PET-OMat-S (machine-learned potential) run on trigonal VMoN2 (P312, No. 149) finished: incompressibility = 333 GPa